Calculated properties

## single Mo adatom on α-cristobalite SiO2(101) with 4.9 Cl per nm², unreacted adsorbed state
rev-vdW-DF2 results
remark: the same calculation in r2SCAN+rVV10 missed its lab check; rests on an intact structure that is metastable against reacting with the surface
binding energy against the free atom (positive if bound): 0.24 eV

## ionizing collision of an electron with a free VCl3(NCO) molecule producing VCl2(NCO) + Cl⁺ + 2e
ωB97M-V//ωB97X-D3(BJ) results
remark: not checked against measurements
thermochemical threshold energy at 0 K: 15.87 eV

## amorphous InGaZnO4, O atom (neighbours Ga at 1.85 Å (which has 4 O), In at 2.19 Å (6 O), In at 2.23 Å (6 O), In at 2.63 Å (6 O); 3.93 Å from the defect) at an O vacancy (charge +2; the missing O was bonded to 2 Ga and 1 Zn; nearest metals Ga at 2.3 Å, Zn at 2.4 Å, Ga at 2.4 Å, Ga at 3.1 Å and In at 3.5 Å)
LAK with a full core hole on r²SCAN geometries results
remark: such values missed their lab check; a learned potential made the glass
shift of the onset of the O K-edge absorption (relative to the same atom without the defect): 0.44 eV
shift of the centroid of the O K-edge absorption (relative to the same atom without the defect): -0.13 eV

## aqueous oxidation of the Si-H bond of Si(SiH3)(PH2)(OH)-H (a cluster model of silicon with phosphorus) by peracetic acid, 1 M etchant, +3 explicit H2O, multi-step oxidation
PBE0-D3(BJ)/SMD//B3LYP-D4 results
remark: this method missed its lab check; the change with temperature is unreliable
log10 of the Eyring rate per bond in s⁻¹ (80 °C, 1 mol/L of etchant): -2.7

## reaction Ru(dmpd)* → Ru(CH3C(CH2)CHC(CH2)CH2)* + H* on Ru(10-15), dmpd: 2,4-dimethylpentadienyl
r²SCAN+rVV10//rev-vdW-DF2 results
remark: the same calculation in rev-vdW-DF2 missed its lab check
activation barrier from the adsorbed reactant: 0.56 eV

## one Si atom on free-standing monolayer h-BN with a single N vacancy, the relaxed defect's two sides differ, and one is called the upper
rev-vdW-DF2 on r²SCAN+rVV10 geometries results
remark: barely checked against measurements
binding energy (at its deepest site, against the free atom, positive if bound): 4.68 eV
energy relative to an adatom on the pristine sheet (at its deepest site): -3.91 eV

## molybdenum disilicide (MoSi2) (I4/mmm, No. 139), Ag_{Mo}
RPBE on r²SCAN geometries results
remark: not checked against measurements; may not be converged with the cell's size
solution energy (against bulk Ag and bulk Mo): 4.05 eV

## polar orthorhombic ZrO2 (space group 29) with cation-site La at 6.25% and compensating O vacancies on 1.56% of the O sublattice, (111) layer strained biaxially by 0%, random alloy modelled by a single Zr30La2O63 SQS, no domain walls, long axis as 1 and polarization direction as 3, fluorite taken as the nonpolar reference
DFT (LDA) results
remark: not checked against measurements
elastic constant C44: 81 GPa
elastic constant C55: 80 GPa
elastic constant C66: 110 GPa

## Ta(NH2)Cl4* → TaCl4* + NH2* on the N-terminated ε-TaN(10-11) surface
harmonic transition-state theory on optB88-vdW//rev-vdW-DF2 results
remark: the same calculation in rev-vdW-DF2 missed its lab check on barriers
log10 of the backward rate constant in s⁻¹ (300 °C, per site at unit coverages): 1.0

## fluorinated m-HfO2(-111), F areal density 18.3 × 10¹⁴ cm⁻², reaction Hf* + 4 F* + 3 SiBr4(g) → Hf vacancy + HfFBr3(g) + 3 SiFBr3(g) at a top Hf atom (originally bonded to already come out onto the surface, 6.3 Å from its site, and has 6 F), restructured surface, 1.31 nm² supercell
ωB97M-V//r²SCAN+rVV10 results
remark: r2SCAN+rVV10 missed its lab check on which materials etch; the surface has many rebuilt forms, and lower ones may exist; the surface is metastable, as it has a lower form
overall reaction energy per atom removed: 1.91 eV

## splitting of surface-bound MoO2(NH3) into surface-bound MoO2(NH2) and one hydrogen adatom on the (001) face of beta-Mo2N terminated by molybdenum and nitrogen
rev-vdW-DF2 results
remark: this method puts whole depositions too far uphill
reaction energy (each species adsorbed separately): -0.36 eV

## an antiparallel bilayer of ZrSe2 in AbC CbA stacking, under a vertical pressure of 2 GPa, sites lettered from the bottom, anions in capitals
optB86b-vdW results
remark: not checked against measurements; sensitive to the choice of valence shells
energy (enthalpy) relative to AbC AcB stacking: 140.76 meV per unit cell
interlayer spacing between the facing atomic planes: 3.314 Å